{"compound": "kotoite-type Co3(BO3)2", "method": "r2SCAN+U", "density [g cm⁻³]": 4.66, "signed distance to the hull of all other phases (positive above) [meV/atom]": 8}
{"compound": "PtWCl6", "space_group": "P-1", "method": "r2SCAN+rVV10", "V/N [A^3/atom]": 24}
{"compound": "RbFe3O5", "space_group": "Fm-3", "method": "r2SCAN+U", "maximum local magnetic moment [Bohr magnetons]": 3.65, "saturation magnetisation μ_0M_s [T]": 0.00, "energetic preference for ferromagnetism over the lowest-lying alternative ordering [meV per magnetic atom]": -286}
{"compound": "TiSbO2", "space_group": "Cmc21", "method": "r2SCAN+U+rVV10", "formation energy [eV/atom]": -2.4}
{"compound": "Cu5SeS4", "space_group": "C2/m", "method": "r2SCAN+rVV10", "V/N [A^3/atom]": 17}
{"compound": "K4FeTe3", "space_group": "Pnma", "method": "r2SCAN", "V/N [A^3/atom]": 41}
{"compound": "MgMnScO4", "space_group": "P4122", "method": "r2SCAN+U", "magnetization M [μ_B/atom]": 0.0}
{"compound": "WMn3Al4Si4", "space_group": "P4/mmm", "method": "r2SCAN", "bulk elastic modulus [GPa]": 167}
{"compound": "MgSc2TaS6", "space_group": "P-1", "method": "r2SCAN+rVV10", "V/N [A^3/atom]": 20}
{"compound": "HfV(BO3)2", "space_group": "R-3", "method": "r2SCAN+U", "magnetization M [μ_B/atom]": 0.0}
{"compound": "BaCuGaP2", "space_group": "I-4m2", "method": "r2SCAN", "density [g cm⁻³]": 5.40, "signed distance to the hull of all other phases (positive above) [meV/atom]": 36, "atomisation energy per atom [eV/atom]": 3.82, "total density of states (TDOS) at EF [per eV per atom]": 0.06}
{"compound": "CdSe", "space_group": "I432", "method": "r2SCAN+rVV10", "magnetization M [μ_B/atom]": 0.0}
{"compound": "MgPo", "space_group": "P63mc", "system": "type: NiAs", "method": "the relaxation of a second structure type (r2SCAN)", "relative volume change on going to the NiAs-type phase [%]": -21.8, "change in DFT band gap on transformation to the NiAs-type structure [eV]": -0.85}
{"compound": "LiAgFe2S4", "space_group": "Pc", "method": "r2SCAN", "V/N [A^3/atom]": 20}
{"compound": "Cs10MnGa9O20(OH)4", "space_group": "P1", "method": "a fit to the RPA's screening (on r2SCAN's bands)", "screening parameter [Å⁻¹]": 1.31}
{"compound": "Cu2SnPS4F", "space_group": "P-1", "method": "r2SCAN+rVV10", "formation energy [eV/atom]": -0.6}